Simulation summary

Q: What does DFT (PBEsol) give for CaMgZnWO₆ (R3, No. 146) (remark: doubtful)?
A: The hole effective mass (harmonic mean over directions) is 3.238 m_e.